Simulation summary

r²SCAN molecular dynamics run on Si(100)-(2×1), with one F on each dimer atom, recoil ejection of F from the surface, kick along the outward normal to the F atom, which has 1 F-Si bond to the surface and is outermost, 1.18 nm² cell at 0 K, one trajectory after a recoil of 6.914 eV finished: peak restoring force on F = 4.15 eV/Å, upward shift of the fluorine atom where the force is largest = 0.53 angstrom, off-normal flight angle at the point of F escape = 20 degrees, in-plane E_k of the F recoil as it escapes the surface = 0.08 eV, slab kinetic energy at the moment of F escape = 0.34 eV, maximum substrate atom displacement at the moment of F escape = 0.49 angstrom